Simulation summary

Calculations on GaAl3Rh6Fe2 (I4mm, tetragonal) with hybrid DFT (HSE06) yield a mean atomic volume of 13 Å³/atom. Calculations on SnMnSr2O6 (I4/m, tetragonal) (-1.2% biaxial strain in the (001) plane) with PET-OMat-S (machine-learned potential) yield an E(ε) − E(0) of 3.163 meV per atom and a mean biaxial stress (tension positive) of -3.362 GPa. With PET-OMAD-S (machine-learned potential), we obtain for Ga2ZrLuLa (F222, orthorhombic) a highest Γ-point phonon frequency of the simulation cell of 208.4 1/cm and an enthalpy of mixing ΔH_mix from the I4/mmm end members LaLu2Ga2 and LaZr2Ga2 of 62.29 meV per atom. Calculations on Ta4GeSi7 (P4mm, tetragonal) with MACE-MPA-0 (machine-learned potential) yield a Hill-averaged shear modulus G_H of 112.5 GPa, an E_Hill of 278.0 GPa, an elastic stiffness constant C11 of 334.0 GPa, an elastic stiffness constant C12 of 41.94 GPa, an elastic stiffness constant C13 of 96.97 GPa and an elastic stiffness constant C33 of 475.8 GPa. Calculations on InCr2B2 (Cmmm, orthorhombic) (+1.5% uniaxial strain along [010]) with DFT (r2SCAN) yield a lowest optical-branch frequency at the BZ center (negative for an imaginary mode) of 109.3 1/cm. Calculations on Mg3SnS4 (P4/mmm) with PET-OMAD-S (machine-learned potential) yield an elastic stiffness constant C44 of 32.72 GPa, a Hill-averaged Poisson ratio of 0.253, a longitudinal wave velocity of the polycrystalline aggregate of 5.941 km s⁻¹, a polycrystalline shear wave velocity of 3.416 km s⁻¹ and a Debye temperature from elastic constants of 421.6 K. Calculations on CrP2 (P63/mmc) with PET-OMat-S (machine-learned potential) yield a bulk modulus B of 127 GPa. Calculations on Pb2KRbS3 (Cm, monoclinic) with hybrid DFT (HSE06) yield a computed energy gap of 1.9 eV. With DFT (r2SCAN), we obtain for Sc2AlN3 (Immm) a mean atomic volume of 10 Å³/atom. With hybrid DFT (HSE06), we obtain for Be4CsP3 (P4/mmm, tetragonal) a computed energy gap of 1.4 eV. With PET-OMat-S (machine-learned potential), we obtain for AlGa2SbAs2 (Cm, monoclinic) a Debye temperature from elastic constants of 305.2 K. Calculations on SnTi2Mg (P4/mmm, tetragonal) with DFT (r2SCAN) yield a DOS within ~0.2 eV of E_F of 0.901 states/eV per atom, a mean Fermi velocity ⟨v_F⟩ of 3.287 10⁵ m/s, a Hill-averaged shear modulus G_H of 58.28 GPa, an E_Hill of 145.7 GPa, an elastic stiffness constant C11 of 143.0 GPa and an elastic stiffness constant C12 of 73.04 GPa. Calculations on AuIn2 (Fm-3m) (-0.8% uniaxial strain along [111]) with PBEsol+SOC yield a DOS within ~0.2 eV of E_F of 0.343 states/eV per atom, a mean Fermi velocity ⟨v_F⟩ of 10.94 10⁵ m/s, an E(ε) − E(0) of 0.238 meV per atom and a σ_uniaxial (tensile > 0) of -0.488 GPa. Calculations on Al5P4Sb (R3m, rhombohedral) (+0.5% biaxial strain in the (0001) plane) with hybrid DFT (HSE06) yield a computed energy gap of 0.6 eV. With HSE12s, we obtain for Ti2Ag (I4/mmm) (-0.5% uniaxial strain along [001]) a mean atomic volume of 17 Å³/atom. Calculations on TiS (P-6m2) with GFN1-xTB (tight binding) yield a DOS within ~0.2 eV of E_F of 2.123 states/eV per atom and a mean Fermi velocity ⟨v_F⟩ of 0.600 10⁵ m/s.